First-principles data

- CuIn (I4/m, no. 87): DFT (r2SCAN) formation energy 0.05 eV/atom